Compound	Symmetry	Theory	Remark	Result
AgAlGeS4	I-4	DFT (r2SCAN)	signs depend on the cell's orientation	piezoelectric coefficient d14 -5.9 pC/N; piezoelectric coefficient d15 -4.3 pC/N; piezoelectric coefficient d31 0.2 pC/N; piezoelectric coefficient d36 -8.8 pC/N
CuCo4AlSe8	F-43m	DFT (r2SCAN)	signs depend on the cell's orientation	piezoelectric coefficient d14 1.4 pC/N
ordered MgTe0.75S0.25	Pmm2	r2SCAN+rVV10 and r2SCAN	signs depend on the cell's orientation	piezoelectric coefficient d15 8.6 pC/N; piezoelectric coefficient d24 -8.9 pC/N; piezoelectric coefficient d31 4.4 pC/N; piezoelectric coefficient d32 -4.0 pC/N; piezoelectric coefficient d33 -0.5 pC/N
Cu2Al2Te3S	C2	r2SCAN+rVV10 and r2SCAN	signs depend on the cell's orientation	piezoelectric coefficient d34 1.6 pC/N; piezoelectric coefficient d36 -0.1 pC/N
Zr3O3N2	Cm	DFT (r2SCAN)	signs depend on the cell's orientation	piezoelectric coefficient d31 0.1 pC/N; piezoelectric coefficient d32 -0.3 pC/N; piezoelectric coefficient d33 -1.2 pC/N; piezoelectric coefficient d35 -2.3 pC/N
In7IrVO8	F-43m	r2SCAN+U and HSE06	signs depend on the cell's orientation	piezoelectric coefficient d14 -11.3 pC/N
BaTiGe3O9	P-6c2	DFT (r2SCAN)	signs depend on the cell's orientation	piezoelectric coefficient d22 -1.1 pC/N
Ba2ScO3F	I4mm	DFT (r2SCAN)	signs depend on the cell's orientation	piezoelectric coefficient d15 -3.3 pC/N; piezoelectric coefficient d31 3.0 pC/N; piezoelectric coefficient d33 -11.2 pC/N
Mg2AlVO6	R3	DFT (r2SCAN)	signs depend on the cell's orientation	piezoelectric coefficient d11 -4.0 pC/N; piezoelectric coefficient d14 5.2 pC/N; piezoelectric coefficient d15 46.9 pC/N; piezoelectric coefficient d22 12.9 pC/N; piezoelectric coefficient d31 1.8 pC/N; piezoelectric coefficient d33 10.6 pC/N
CdAlAsSe	R3m	r2SCAN+rVV10 and r2SCAN	signs depend on the cell's orientation	piezoelectric coefficient d15 -1.6 pC/N; piezoelectric coefficient d22 -0.9 pC/N; piezoelectric coefficient d31 -0.9 pC/N; piezoelectric coefficient d33 2.4 pC/N
Cu2MgSiS4	I-42m	DFT (r2SCAN)	signs depend on the cell's orientation	piezoelectric coefficient d14 -4.1 pC/N; piezoelectric coefficient d36 -7.1 pC/N
wurtzite AlSb	-	r2SCAN+rVV10 and r2SCAN	signs depend on the cell's orientation	piezoelectric coefficient d15 -0.1 pC/N; piezoelectric coefficient d31 0.3 pC/N; piezoelectric coefficient d33 -1.0 pC/N
CuAl3Se5	P1	DFT (r2SCAN)	signs depend on the cell's orientation	piezoelectric coefficient d11 -1.0 pC/N; piezoelectric coefficient d12 0.5 pC/N; piezoelectric coefficient d13 0.5 pC/N; piezoelectric coefficient d14 -2.1 pC/N; piezoelectric coefficient d15 -0.2 pC/N; piezoelectric coefficient d16 0.4 pC/N
Ge2B2O5	P1	DFT (r2SCAN)	signs depend on the cell's orientation	piezoelectric coefficient d31 1.6 pC/N; piezoelectric coefficient d32 -6.7 pC/N; piezoelectric coefficient d33 1.3 pC/N; piezoelectric coefficient d34 5.7 pC/N; piezoelectric coefficient d35 -5.6 pC/N; piezoelectric coefficient d36 -17.8 pC/N
CdZn2O3	Cc	DFT (r2SCAN)	signs depend on the cell's orientation	piezoelectric coefficient d11 -8.3 pC/N; piezoelectric coefficient d12 8.9 pC/N; piezoelectric coefficient d13 -0.5 pC/N; piezoelectric coefficient d15 -8.2 pC/N; piezoelectric coefficient d24 -7.7 pC/N; piezoelectric coefficient d26 16.3 pC/N
Sr(VO)2(PO4)2	Fdd2	r2SCAN+U and HSE06	signs depend on the cell's orientation	piezoelectric coefficient d15 -5.4 pC/N; piezoelectric coefficient d24 -1.4 pC/N; piezoelectric coefficient d31 -5.8 pC/N; piezoelectric coefficient d32 1.4 pC/N; piezoelectric coefficient d33 0.4 pC/N
MgAl2TiO6	R3	DFT (r2SCAN)	signs depend on the cell's orientation	piezoelectric coefficient d11 -2.6 pC/N; piezoelectric coefficient d14 4.0 pC/N; piezoelectric coefficient d15 -2.2 pC/N; piezoelectric coefficient d22 -0.6 pC/N; piezoelectric coefficient d31 -0.3 pC/N; piezoelectric coefficient d33 2.1 pC/N
half-Heusler HfIrSb	F-43m	DFT (r2SCAN)	signs depend on the cell's orientation	piezoelectric coefficient d14 -2.2 pC/N
MnGaAlSe4	I-4	r2SCAN+rVV10 and HSE06	signs depend on the cell's orientation	piezoelectric coefficient d14 2.6 pC/N; piezoelectric coefficient d15 0.3 pC/N; piezoelectric coefficient d31 -0.9 pC/N; piezoelectric coefficient d36 5.8 pC/N
half-Heusler TiPdSn	-	DFT (r2SCAN)	signs depend on the cell's orientation	piezoelectric coefficient d14 -4.3 pC/N
ZnSiAsP	I2_12_12_1	DFT (r2SCAN)	signs depend on the cell's orientation	piezoelectric coefficient d14 0.6 pC/N; piezoelectric coefficient d25 0.5 pC/N; piezoelectric coefficient d36 1.8 pC/N
LuFe2O4	Pm	r2SCAN+U and HSE06	signs depend on the cell's orientation	piezoelectric coefficient d11 -24.2 pC/N; piezoelectric coefficient d12 20.5 pC/N; piezoelectric coefficient d13 -8.5 pC/N; piezoelectric coefficient d15 -4.9 pC/N; piezoelectric coefficient d24 0.2 pC/N; piezoelectric coefficient d26 9.3 pC/N
Zn2TiON2	Cmc2_1	DFT (r2SCAN)	signs depend on the cell's orientation	piezoelectric coefficient d15 -1.3 pC/N; piezoelectric coefficient d24 -10.3 pC/N; piezoelectric coefficient d31 1.9 pC/N; piezoelectric coefficient d32 -5.1 pC/N; piezoelectric coefficient d33 5.8 pC/N
Ba3Pb2(BO3)3Br	C2221	DFT (r2SCAN)	signs depend on the cell's orientation	piezoelectric coefficient d14 6.4 pC/N; piezoelectric coefficient d25 3.7 pC/N; piezoelectric coefficient d36 -6.0 pC/N
Zn3In2Se6	R3	r2SCAN+rVV10 and r2SCAN	signs depend on the cell's orientation	piezoelectric coefficient d11 2.5 pC/N; piezoelectric coefficient d14 1.4 pC/N; piezoelectric coefficient d15 -7.1 pC/N; piezoelectric coefficient d22 0.1 pC/N; piezoelectric coefficient d31 -1.6 pC/N; piezoelectric coefficient d33 2.8 pC/N
FeSc(AsO4)2	I-4m2	r2SCAN+U and HSE06	signs depend on the cell's orientation	piezoelectric coefficient d15 1.6 pC/N; piezoelectric coefficient d31 1.9 pC/N
Lu2MoO6	I-42m	DFT (r2SCAN)	signs depend on the cell's orientation	piezoelectric coefficient d14 -7.7 pC/N; piezoelectric coefficient d36 -1.5 pC/N
Cu2BeSnSe4	I-4	DFT (r2SCAN)	signs depend on the cell's orientation	piezoelectric coefficient d14 -1.4 pC/N; piezoelectric coefficient d15 -1.5 pC/N; piezoelectric coefficient d31 -0.5 pC/N; piezoelectric coefficient d36 -2.0 pC/N
CdS	R3m	r2SCAN+rVV10 and r2SCAN	signs depend on the cell's orientation	piezoelectric coefficient d15 -14.8 pC/N; piezoelectric coefficient d22 1.9 pC/N; piezoelectric coefficient d31 -5.1 pC/N; piezoelectric coefficient d33 10.0 pC/N
CaHAsO4·2H2O	Cc	r2SCAN+rVV10 and r2SCAN	signs depend on the cell's orientation	piezoelectric coefficient d31 1.2 pC/N; piezoelectric coefficient d32 1.2 pC/N; piezoelectric coefficient d33 -4.9 pC/N; piezoelectric coefficient d35 5.4 pC/N
ScAlN2	Pmc21	DFT (r2SCAN)	signs depend on the cell's orientation	piezoelectric coefficient d15 1.6 pC/N; piezoelectric coefficient d24 1.5 pC/N; piezoelectric coefficient d31 18.3 pC/N; piezoelectric coefficient d32 30.7 pC/N; piezoelectric coefficient d33 -70.4 pC/N
V3W(PO4)6	P1	r2SCAN+U and HSE06	signs depend on the cell's orientation	piezoelectric coefficient d11 3.6 pC/N; piezoelectric coefficient d12 -1.0 pC/N; piezoelectric coefficient d13 0.7 pC/N; piezoelectric coefficient d14 -0.8 pC/N; piezoelectric coefficient d15 -0.1 pC/N; piezoelectric coefficient d16 0.6 pC/N